Crystal & Case & Functional & Remark & Segregation energy from the film's middle (negative if favorable) [eV per Al] \\
\hline
unsupported 6-cation-layer HfO$_2$ (101) slab cleaved from the tetragonal P42/nmc phase & indexed on a 3.6 × 3.6 × 5.2 Å cell, bare, doped with 1 Al for Hf and 1 interstitial H per 45 Å² cell, dopants in the second cation layer & PBEsol on r2SCAN+rVV10 geometries & the same calculation in r2SCAN+rVV10 missed its lab check; the doped film is only metastable; the doped film is only metastable with the dopants in the middle & -0.396 \\